| Compound | Case | Functional | d(Ba–O_carboxyl) [angstrom] | Bond distance between barium and the hydroxyl oxygen [angstrom] | d_min(Ba–OH2) [angstrom] | Maximum Ba–O distance to coordinated water [angstrom] |
|---|---|---|---|---|---|---|
| aqueous [Ba(C2H3O2)(OH)(H2O)4] | roughly capped trigonal prismatic, singlet, ligand bound by 2 carboxyl O; ligand, in any protonation state: acetate | B3LYP-D4/C-PCM with no outer waters | 2.779 | 2.757 | 2.773 | 2.877 |